{"formula": "amorphous InGaZnO4 with a low mass density of 4.75 g cm⁻³", "case": "O atom (neighbours Zn at 1.84 Å (which has 3 O), Zn at 1.85 Å (4 O), Zn at 1.96 Å (4 O)), quenched sample no. 6, free of defects, convolved with a 1 eV broadening function, energies calibrated on the observed peak of ZnO", "xc": "r²SCAN with half a core hole", "remark": "such values missed their lab check; a learned potential made the glass", "O K-edge XANES onset energy at σ = 0.25 Mb [eV]": 531.58, "O K-edge XAS centroid (528–548 eV) [eV]": 538.90, "location of the 1st of 2 maxima in the O K-edge absorption cross-section [eV]": 535.4, "O K-edge XAS peak position (peak 2 of 2) [eV]": 539.1}
{"formula": "a-In–Ga–Zn–O with cation ratio In:Ga:Zn = 2:1:1", "case": "O atom (neighbours Ga at 1.90 Å (which has 4 O), In at 2.11 Å (5 O), In at 2.21 Å (6 O), Zn at 2.25 Å (5 O); 3.72 Å from the defect) at an O vacancy (charge 0; the missing O was bonded to 2 In, 1 Ga and 1 Zn; nearest metals Ga at 2.2 Å, Zn at 2.2 Å, In at 2.3 Å, In at 2.6 Å and In at 3.0 Å), broadened by 1 eV, energy scale aligned to the experimental peak of ZnO", "xc": "LAK with a full core hole on r²SCAN geometries", "remark": "such values missed their lab check; a learned potential made the glass; includes a lasting rearrangement of the glass", "O K-edge XANES onset energy at σ = 0.25 Mb [eV]": 532.21, "O K-edge XAS centroid (528–548 eV) [eV]": 538.24, "location of the 1st of 3 maxima in the O K-edge absorption cross-section [eV]": 535.1, "O K-edge XAS peak position (peak 2 of 3) [eV]": 537.9, "O K-edge absorption peak energy (3rd of 3 peaks) [eV]": 542.8}
{"formula": "amorphous Ga-Zn oxide (Ga:Zn = 1:1)", "case": "O atom (neighbours Ga at 1.81 Å (which has 4 O), Ga at 1.82 Å (4 O), Zn at 2.03 Å (5 O)), defect-free, quenched sample 5, 1 eV broadening, energy scale calibrated to ZnO's measured peak", "xc": "r²SCAN with half a core hole", "remark": "such values missed their lab check; a learned potential made the glass", "O K-edge XANES onset energy at σ = 0.25 Mb [eV]": 532.89, "O K-edge XAS centroid (528–548 eV) [eV]": 539.44, "photon energy at the only peak of the oxygen K-edge X-ray absorption spectrum [eV]": 537.5}
{"formula": "amorphous In-Ga mixed oxide with a molar In-to-Ga ratio of 2:1", "case": "O atom (of a hydroxyl; neighbours Ga at 1.86 Å (which has 5 O), In at 2.16 Å (5 O); H at 1.026 Å; 1.03 Å from the defect) at interstitial H (charge +1; as a hydroxyl; nearest metals In at 2.3 Å, Ga at 2.4 Å, Ga at 2.7 Å, In at 3.0 Å and In at 3.2 Å), broadened by 1 eV, energy scale aligned to the experimental peak of ZnO", "xc": "LAK with a full core hole on r²SCAN geometries", "remark": "such values missed their lab check; a learned potential made the glass", "O K-edge XANES onset energy at σ = 0.25 Mb [eV]": 533.31, "O K-edge XAS centroid (528–548 eV) [eV]": 539.64, "location of the 1st of 2 maxima in the O K-edge absorption cross-section [eV]": 535.1, "O K-edge XAS peak position (peak 2 of 2) [eV]": 539.3}